Task: estimate the EAM (force field) result for Ti2CoCu (P4/mmm) ((100) plane strained biaxially by +0.5%).
Answer: strain energy 0.092 meV per atom and average of the two in-plane principal stresses (tension taken as positive) 0.214 GPa

In experiments on unstrained AlSb (F-43m), the electron mass is 0.3 m_e (mean value).
Task: estimate the LDA result for wurtzite aluminium antimonide (P6_3mc) ((0001) plane strained biaxially by +0.75%).
Answer: effective mass of electrons 0.15 m0

Task: estimate the LDA result for Al2PSb (R3m) (remark: doubtful: it includes the strain energy of another functional's geometry).
Answer: relative energy E_rel (reference: P-4m2 ordering) 14.50 meV per atom

Q: What does PET-OMat-S (machine-learned potential) give for PtAg2Au3 (P4mm)?
A: The min. optical phonon freq. at Γ (imag. as negative) is 35.48 cm⁻¹.